First-principles data

a mean-field microkinetic model on optB88-vdW//rev-vdW-DF2 (worse than guessing on published processes) gives thermal ALD of IrAl on Al/Ir-terminated IrAl(110) from Ir(Me-amd)(CO)2, then AlH3(N(CH3)3) (doses: 10 Pa for 2 s then 100 Pa for 10 s, with 5 s purges, Me-amd: N,N'-dimethylacetamidinate) (remark: this model missed its lab check; growth from the precursor alone may be false; the precursor already loosens a ligand as it lands; the model has no sink for the precursor's carbon, so any that stays limits growth; unlimited, CVD-like growth from an endless supply of gas, off the film's composition, with solid C favoured; the amount may depend on the film's assumed reach; the co-reactant alone keeps depositing its own metal) a net Al growth per cycle (200 °C) of 5100 atoms/nm², a net Ir growth per cycle (200 °C) of 26 atoms/nm², a net Al growth per cycle (300 °C) of 460000 atoms/nm², a net Ir growth per cycle (300 °C) of 2700 atoms/nm², a net Al growth per cycle (400 °C) of 1.1e+07 atoms/nm² and a net Ir growth per cycle (400 °C) of 42000 atoms/nm².
r2SCAN with HSE06 band edges predicts that a Te substitutional on Si (Te_Si) in beta-MoSi2 (space group P6_222, #180) (optimal growth conditions for doping, Te at -0.28 eV and Si at -0.49 eV on a chemical-potential scale where the pure elements are 0) (remark: an unsure finite-size correction; not checked against measurements) has a formation energy with Fermi level at valence band top (charge +2) of 3.65 eV and a formation energy with Fermi level in mid gap of 4.18 eV.
r2SCAN meta-GGA predicts that a Si dangling bond (backed by three Si) near the interface of La-doped HfO2/SiO2 on Si(001) (0.7 Å into the Si from interface 1, the upper (001) face of Si against SiO2) (remark: one site in one model; shallow levels aren't counted) has a stable charge with the Fermi level at the VBM of Si of 0.00 e and a stable charge with the Fermi level at the CBM of Si of -1 e.
RPBE//rev-vdW-DF2 predicts that the CH2CCH* → CH2C* + CH* step on ruthenium/silicon-terminated CsCl-type RuSi(110) has an activation barrier from the adsorbed reactant of 0.95 eV.
HSE06 hybrid DFT predicts that O vacancy with 2 added F atoms near the amorphous HfO2/amorphous InGa3Zn2O8 interface (depth in a-HfO2 = 2.0 Å, relative to interface 1) (remark: one site in one model) has a net spin moment (charge state 0) of 0.00 μB.
HSE06 hybrid DFT gives Ag_Se defect in a free-standing 2H-MoSe2 monolayer (remark: such sites, shapes and spins missed their lab check) a net spin moment (charge +1) of 0.0 μB, a distance from the Ag atom to its nearest neighbour, Mo (charge +1) of 2.85 Å, a Bader charge of the Ag atom (charge +1) of 0.11 e, a net spin moment (charge 0) of 1 μB, a distance from the Ag atom to its nearest neighbour, Mo (charge 0) of 2.83 Å and a Bader charge of the Ag atom (charge 0) of 0.09 e.
r2SCAN+rVV10 predicts that F/NiAl(110) with 1.1 F atoms nm⁻² adsorbed on the originally clean surface (simulation cell with a 0.92 nm² cross-section parallel to the surface) has a number of broken back bonds in the cell of 0.0.
HSE06 hybrid DFT predicts that a C DB (C3≡C•, central C on a top-layer Si site) near the SiO2/4H-SiC interface (polar faces, model 4) (0.9 Å into the 4H-SiC from interface 1, the Si face, (0001), of 4H-SiC against SiO2, total charge +1, reaction: C-H + H on an anion → bare C + H2) (remark: one path at one site in one model; the reactants have a lower arrangement; this method missed its lab check) has an energy of the initial state relative to the neutral dangling bond alone, H2 in the gas and a hole at the valence edge of 4H-SiC of -2.40 eV.